DFT results

compound  symmetry  system  functional  remark  incompressibility [GPa]
Pt-Co-Sn compound PtCoSn  C2/m, no. 12  -  MACE-MPA-0 (machine-learned potential)  -  163
CsMg3CdP3  Pmm2  on the lattice of CsMg3CdAs3  MACE-MPA-0 (machine-learned potential)  -  25
Sn4SSe2Te  R3m, no. 160  -  PET-MAD-S 1.6 (machine-learned potential)  -  29
Co-Pd-Fe compound Co2Pd3Fe  Pmm2, no. 25  -  MACE-MPA-0 (machine-learned potential)  -  172
lithium rhenium chloride (Li2ReCl6)  P-31m, no. 162  -  rVV10  not the ground state  19
Yb-Cu-In compound YbCuIn2  Cmcm, no. 63  -  MACE-MPA-0 (machine-learned potential)  -  53
Pd2LaGeSb  P4/nmm, no. 129  -  DFT-PBEsol  -  116
ScAsTe  P4/nmm, no. 129  -  PET-OMAD-S (machine-learned potential)  -  79
Sn2SBr2  R-3m, no. 166  -  BEEF-vdW  -  18
Ti-Mn-Ir-Sn compound TiMnIrSn  F-43m, no. 216  -  DFT (r2SCAN)  -  217
Al4NPAs2  P3m1, no. 156  -  PET-OMAD-S (machine-learned potential)  -  87
Al2Ga3P2Sb3  I-4m2, no. 119  -  DFT-PBEsol  -  63
NaSrSbCl6  P312  -  DFT (r2SCAN)  -  20
Ta-Pd compound TaPd  R-3m, no. 166  -  hybrid DFT (HSE06)  -  204
Zr3CP  Cmcm, no. 63  -  PET-OMAD-S (machine-learned potential)  -  153
Sr-In compound Sr2In  P-62m, no. 189  -  PET-OMAD-S (machine-learned potential)  -  21